{"formula": "Ca6ZnGa", "sg": "I4/mmm", "xc": "r2SCAN", "shear modulus [GPa]": 17.8, "Young's modulus [GPa]": 43.2, "Poisson ratio": 0.21, "density [g/cm³]": 2.35, "hydrostatic bulk modulus [GPa]": 24.8, "universal anisotropy index": 0.36}